Mo(cyclo-CCHCHCHCH)(CO)2(NO)* → Mo(CO)2(NO)* + cyclo-CCHCHCHCH* on Mo(110) by harmonic transition-state theory on RPBE//rev-vdW-DF2 (remark: the barrier may be far too high, as the path may not begin at the reactant's lowest pose) → log10 of the site-normalized backward rate constant in s⁻¹ at unit coverages, 300 °C 1.1
reaction H2* + F* → HF* + H* on Ru(0001) precovered with 11.8 F per nm², supercell area of 1.02 nm² by harmonic transition-state theory on r²SCAN+rVV10//rev-vdW-DF2 (remark: the same calculation in rev-vdW-DF2 missed its lab check on clean surfaces' barriers; an adsorbed state may be short-lived) → log10 of the site-normalized backward rate constant in s⁻¹ at unit coverages, 300 °C -0.2
reaction SiH4* → SiH3* + H* on Si-terminated IrSi(011) (axes b < a < c) precovered with 4.4 PF3 per nm², supercell area of 1.57 nm² by harmonic transition-state theory on optB88-vdW//rev-vdW-DF2 (remark: the same calculation in rev-vdW-DF2 missed its lab check on clean surfaces' barriers; an adsorbed state may be short-lived; the saddle is mainly another motion than the bond's breaking) → log10 of the site-normalized backward rate constant in s⁻¹ at unit coverages, 300 °C 8.5
step SiI2N(CH3)2* → N(CH3)2* + SiI2* on the tetragonal polymorph of MoSi2, (110) facet, Mo/Si-terminated by harmonic transition-state theory on r²SCAN+rVV10//rev-vdW-DF2 (remark: the same calculation in rev-vdW-DF2 missed its lab check on barriers; the barrier may be far too high, as the path may not begin at the reactant's lowest pose) → log10 of the site-normalized backward rate constant in s⁻¹ at unit coverages, 300 °C 4.6
SiH3CH3* → CH3* + SiH3* on the Co/Si-terminated CoSi(100) surface with 20.5 preadsorbed Co atoms/nm², supercell area of 1.17 nm² by harmonic transition-state theory on r²SCAN+rVV10//rev-vdW-DF2 (remark: the same calculation in rev-vdW-DF2 missed its lab check on clean surfaces' barriers; the energy of spin polarization is rev-vdW-DF2's; an adsorbed state may be short-lived; the path may rise further; only an estimate, as no saddle converged; the slab's lower magnetic state isn't used; further bonds break past the saddle) → log10 of the site-normalized backward rate constant in s⁻¹ at unit coverages, 300 °C 4.6
the reaction acac* + N2H4* → Hacac* + NH2NH* on Rh(100), Hacac: acetylacetone (enol), acac: acetylacetonate by harmonic transition-state theory on optB88-vdW//rev-vdW-DF2 (remark: the same calculation in rev-vdW-DF2 missed its lab check on barriers) → log10 of the site-normalized backward rate constant in s⁻¹ at unit coverages, 300 °C 6.9
SiH3I* ⟶ SiH2I* + H* on the Si-terminated ZrSi2(021) surface (c < a < b) by harmonic transition-state theory on rev-vdW-DF2 (remark: this method missed its lab check on barriers; a pose with a barely broken bond is lower) → log10 of the site-normalized backward rate constant in s⁻¹ at unit coverages, 300 °C 0.9
CH* dissociation to C* and H* on the Si/Ti termination of Ti5Si3(0001) by harmonic transition-state theory on RPBE//rev-vdW-DF2 (remark: the program warned about an electronic state; an adsorbed atom has sunk below the surface) → log10 of the site-normalized backward rate constant in s⁻¹ at unit coverages, 300 °C -19.4
the reaction Ir(MeCp)(chd)* → Ir(cyclo[C(CH2)CHCHCHCH])(chd)* + H* on Ir(111), chd: 1,3-cyclohexadiene by harmonic transition-state theory on r²SCAN+rVV10//rev-vdW-DF2 (remark: the same calculation in rev-vdW-DF2 missed its lab check on barriers; an adsorbate's ring lies on the surface, and has nearly left its metal) → log10 of the site-normalized backward rate constant in s⁻¹ at unit coverages, 300 °C -18.0
the reaction HF* → F* + H* on Al-terminated Al3Ti(110) precovered with 15.0 F per nm², 1.4 nm² cell by harmonic transition-state theory on r²SCAN+rVV10//rev-vdW-DF2 (remark: the same calculation in rev-vdW-DF2 missed its lab check on clean surfaces' barriers; the surface itself rearranges; the layer rearranges into a higher form than its reference, and a lower one may exist; an adsorbed state may be short-lived; the layer has a lower arrangement that the search missed; the barrier may be too high, as the path starts above the reactants' lowest state; counts from the reactant's rearranged layer; the top may be too high, as its layer is in a higher form than the reactant's; may include a further rebuilding of the surface; a lower path, on which other bonds change too, may exist; the saddle is mainly another motion than the bond's breaking) → log10 of the site-normalized backward rate constant in s⁻¹ at unit coverages, 300 °C -18.3
reaction Cu(hfac)(cod)* → Cu(cod)* + hfac* on Al/Cu-terminated θ-CuAl2(101), cod: 1,5-cyclooctadiene, hfac: hexafluoroacetylacetonate by harmonic transition-state theory on r²SCAN+rVV10//rev-vdW-DF2 (remark: the same calculation in rev-vdW-DF2 missed its lab check on barriers; the surface itself rearranges; it probably has a faster way to split) → log10 of the site-normalized backward rate constant in s⁻¹ at unit coverages, 300 °C 4.7
the reaction WCl6* → WCl5* + Cl* on Si-terminated tetragonal WSi2(112) precovered with 4.8 CH3 per nm², 1.24 nm² cell by harmonic transition-state theory on RPBE//rev-vdW-DF2 (remark: an adsorbed state may be short-lived; the barrier may be too high, as the path starts above the reactants' lowest state; the layer rearranges into a higher form than its reference, and a lower one may exist) → log10 of the site-normalized backward rate constant in s⁻¹ at unit coverages, 300 °C 7.9